DFT results

crystal	case	functional	remark	result
alpha-quartz silicon(IV) oxide	Y substituting for Si (Y_Si), charge +1, spin 1, about C1 symmetry, nucleus: O with 2 Si at 1.61 Å, 5.17 Å from the atom with the most spin	r2SCAN on HSE06 geometries	a lower, rearranged state exists	¹⁷O NQCC -4.56 MHz; ∫(ρ↑ − ρ↓) dV over the atom's Voronoi cell 0.102 electrons
isolated neutral Zn–Zn atom pair	lowest-energy state found, with respect to the isolated atoms	scalar-relativistic MP2	not checked against measurements	interaction energy at a separation of 1.4 Å 16.90 eV; interaction energy at a separation of 1.5 Å 11.21 eV; interaction energy at a separation of 1.6 Å 7.507 eV; interaction energy at a separation of 1.8 Å 3.426 eV; interaction energy at a separation of 2 Å 1.582 eV; interaction energy at a separation of 2.2 Å 0.728 eV
Mo (110), bare	MoO2Cl2 adsorbed on a full inhibitor layer of HCOOH (bound by HCOOH → CHO2* + ½ H2; 7.2 per nm²), cell footprint 1.54 nm²	transition-state theory on rev-vdW-DF2//r2SCAN+rVV10	not checked against measurements; the adsorbed precursor is ionized, so this holds only at about one per cell; with estimated vibrations	activation energy for molecular desorption from the Arrhenius equation at 400 °C 0.49 eV; log10 of the molecular desorption rate constant in s⁻¹ at 250 °C 11.6; log10 of the molecular desorption rate constant in s⁻¹ at 400 °C 12.7
sinoite (disilicon dinitride oxide)	N vacancy next to antisite O on the N sublattice (V_N–O_N), lowest formation energy configuration for each q	DFT-r2SCAN	not checked against measurements	defect relaxation volume for q = 0 -2.2 Å³; rate of change of formation energy with (001) in-plane biaxial tensile strain at charge 0 -116 meV/%; slope of defect formation energy vs. axial tensile strain, uniaxial stress in the [100] direction, q = 0 -17 meV/%
TiN (100), bare	reaction HfCl4 → HfCl3* + Cl* at a full inhibitor layer of butanethiol (bound by BuSH → C4H9S* + ½ H2; 5.6 per nm²), cell footprint 1.78 nm²	rev-vdW-DF2//r2SCAN+rVV10	not checked against measurements; other bonds change too; the inhibitors move aside, over an unknown barrier; the reference layer relaxed to a lower form	energy change of reaction from isolated reactants to adsorbed products 0.95 eV
slab model of the tetragonal HfO2 (110) surface (P42/nmc, free-standing, 6 cation layers)	Miller indices referred to a 3.6 × 3.6 × 5.2 Å cell, under +1.5% biaxial strain, clean surfaces, symmetry-constrained	r2SCAN+rVV10	not checked against measurements; keeps its phase only while its symmetry is held	cation layer 1 effective coordination number (layers numbered from the surface, mean of top and bottom) 5.0; cation layer 2 effective coordination number (layers numbered from the surface, mean of top and bottom) 6.1; cation layer 3 effective coordination number (layers numbered from the surface, mean of top and bottom) 6.2
Ru (0001), bare	trichloro(cyclopentadienyl)hafnium adsorbed on a full inhibitor layer of acetylacetone (enol) (bound by Hacac → C5H7O2* + ½ H2; 2.5 per nm²), less one molecule per cell,, cell footprint 1.57 nm²	transition-state theory on r2SCAN+rVV10	not checked against measurements; with estimated vibrations	activation energy for molecular desorption from the Arrhenius equation at 250 °C 1.34 eV; log10 of the frequency factor for molecular desorption in s⁻¹ at 250 °C 19.1; log10 of the molecular desorption rate constant in s⁻¹ at 150 °C 3.2; log10 of the molecular desorption rate constant in s⁻¹ at 250 °C 6.2; log10 of the molecular desorption rate constant in s⁻¹ at 350 °C 8.3
(0001) face of beta-Si3N4 carrying 6.0 NH2 sites and 6.0 NH sites per nm²	band of the bend of CH bonded to two C and Hf (the 4th highest in wavenumber of 5 such; 5 modes per cell) at the reacting site after the step N-H* + Hf(MeCp)2Me(OMe) → N-Hf(MeCp)2(OMe)* + CH4, cell covering 1.5 square nanometres	r2SCAN+rVV10	such values missed their lab check in r2SCAN+rVV10; the product may have lower forms	intensity-weighted centroid of the harmonic frequencies 892 cm-1; harmonic frequency of the deuterated isotopologue (D replacing H) 698 cm-1
*C2H5 + *O → *CH3CH + *OH on Ir(211)	-	harmonic transition-state theory on rev-vdW-DF2	this method missed its lab check on barriers	log10 of the forward rate constant in s⁻¹ at 200 °C, per site at unit coverages -1.9; log10 of the forward rate constant in s⁻¹ at 300 °C, per site at unit coverages 0.8; log10 of the forward rate constant in s⁻¹ at 400 °C, per site at unit coverages 2.7; common logarithm of the rate constant of the back reaction in s⁻¹ per site, at 300 °C and unit coverages -1.3
gaseous Sn(iPr)(NMe2)3⁺	doublet, cation of: tris(dimethylamido)(isopropyl)tin	ωB97X-D3(BJ)	-	lowest spin population (Hirshfeld) on an individual dimethylamide ligand 0.00; maximum Hirshfeld spin population on a single dimethylamido ligand 0.95
amorphous InGaZnO4 with a low mass density of 5.24 g cm⁻³	O atom (bonded to 2 In and 1 Ga; to 3 In and 1 Ga without the defect; 3.12 Å from the defect) at an O vacancy holding one H (charge +1; as H on metal; the missing O was bonded to 1 In, 2 Ga and 1 Zn; nearest metals Ga at 2.0 Å, Ga at 2.0 Å, Zn at 2.1 Å, In at 2.4 Å and Zn at 3.7 Å)	HSE06 on r2SCAN geometries	such values missed their lab check; a learned potential made the glass; the structure isn't a minimum in HSE06	¹⁷O QCC (C_Q) 3.86 MHz
CCHCHCHCCH2CH2CHO* on Rh(111)	-	r2SCAN+rVV10//rev-vdW-DF2	the same calculation in rev-vdW-DF2 missed its lab check; some starts fell apart, so it may be short-lived; the slab's lower magnetic state isn't used	formation energy relative to CH4(g), H2O(g) and H2(g) 7.68 eV